Calculated properties

| crystal | system | theory | remark | smallest bond length d(Ti–Si) [Å] | longest Ti–Si bond length [Å] | Ti(surface)-C(adsorbate) bond distance [Å] |
|---|---|---|---|---|---|---|
| pristine (001) facet of C54-type TiSi2 | surface Ti atom (bonded to 5 Si, and to 2 C of the adsorbate; level with the adsorbate-free surface's top heavy atom) beside intact adsorbed Mo(CO)6, surface concentration Γ = 0.64 nm⁻² | r2SCAN+rVV10 | the thin slab distorts; the surface is metastable, as it has a lower form; at best metastable, as a reacted form is lower | 2.59 | 3.09 | 2.13 |